InGaZnO4 in the amorphous state, O atom (bonded to 1 In, 1 Ga and 2 Zn; 2.76 Å from the defect) at interstitial H (charge -1; as H on metal; nearest metals Zn at 1.8 Å, Ga at 1.8 Å, In at 2.1 Å, In at 2.7 Å and Zn at 3.1 Å); HSE06 on r2SCAN geometries (remark: such values missed their lab check; a learned potential made the glass; usually not the lowest form at this charge); quadrupole coupling C_Q of ¹⁷O: -3.24 MHz